Calculated properties

When a sheet of ZrSSe [Pmn21] (2 layers) is calculated with rVV10, the cleavage energy Ecl is 0.37 J m⁻².
When a sheet of PbClI [P3m1] (1 layer) is calculated with r²SCAN+rVV10, the cleavage energy Ecl is 0.17 J m⁻².
We ran rVV10 on a sheet of NiTeS [P3m1] (4 layers) and found that its cleavage energy Ecl is 0.85 J m⁻².
When a 2D sheet of BiSbTe₃ [No. 31] (1 layer) is calculated with r²SCAN+D3(BJ), the cleavage energy Ecl is 0.31 J m⁻².
When a 2D sheet of BiSbSeTe₂ [No. 8] (1 layer) is calculated with r²SCAN+D3(BJ), the cleavage energy Ecl is 0.31 J m⁻².
When a 2D sheet of tungsten telluride WTe₂ [No. 187] (2 layers) is calculated with rVV10, the cleavage energy Ecl is 0.47 J m⁻².
We ran rVV10 on a 2D sheet of Mo₂SSeTe₂ [No. 8] (4 layers) and found that its cleavage energy Ecl is 0.50 J m⁻².
When a sheet of Nb3Br8 [P-3m1] (2 layers) is calculated with rVV10, the cleavage energy Ecl is 0.36 J m⁻².
We ran r²SCAN+D3(BJ)-ATM on a 2D sheet of palladium vanadium sulfide Pd₃V₂S₈ [No. 164] (2 layers) and found that its cleavage energy Ecl is 0.41 J m⁻².
We ran r²SCAN+D3(BJ) on a 2D sheet of scandium tantalum sulfide ScTaS₄ [No. 10] (1 layer) and found that its cleavage energy Ecl is 0.37 J m⁻².
When a 2D sheet of cadmium zinc selenide CdZn₂Se₃ [No. 11] (2 layers) is calculated with HSE06+D3, the cleavage energy Ecl is 0.29 J m⁻².
When a sheet of Hf4ZrS8Te2 [C2/m] (2 layers) is calculated with r²SCAN+D3(BJ), the cleavage energy Ecl is 0.28 J m⁻².
When a 2D sheet of Sn₃Ge₂S₂Se₈ [No. 8] (1 layer) is calculated with r²SCAN+D3(BJ), the cleavage energy Ecl is 0.31 J m⁻².
We ran HSE06+D3 on a sheet of InGaS2 [Cm] (1 layer) and found that its cleavage energy Ecl is 0.25 J m⁻².
We ran HSE06+D3 on a 2D sheet of VTeI [No. 11] (2 layers) and found that its cleavage energy Ecl is 0.24 J m⁻².
When a 2D sheet of SiP [No. 160] (1 layer) is calculated with HSE06+D3, the cleavage energy Ecl is 0.22 J m⁻².